Simulation summary

formula & symmetry & system & method & result \\
\hline
Ni₅O₆ (nickel oxide) & C2/m, #12 & (10-1) surface plane & DFT-r2SCAN & surface energy σ 0.9 J/m2 \\
two-layer pseudowollastonite (CaSiO3) & C2/c & - & Boltzmann equation in the hybrid HSE06 & average frequency-normalised phonon broadening at 300 K at the HSE06 level 11.0 % \\
Gd₂Si₂O₇ & Pnma, #62 & - & DFT-HSE06 & calculated direct band gap 6.87 eV; calculated energy gap including spin-orbit interaction 6.74 eV \\
K₂Mg₃SiP₄ & Ibam, #72 & temperature: 300 & Boltzmann equation in r2SCAN & average lattice thermal conductivity at 300 K from the Boltzmann transport equation with r2SCAN 2.14 W m-1 K-1; worst-direction phonon thermal conductivity k_ph at 300 K (Boltzmann transport, r2SCAN) 0.92 W m-1 K-1; κ_ph anisotropy ratio (max/min, 300 K, r2SCAN-BTE) 3.21; average frequency-normalised phonon linewidth at 300 K (Boltzmann transport, r2SCAN) 2.24 %; relative coherence contribution to the lattice thermal conductivity at 300 K (BTE, r2SCAN) 12.56 % \\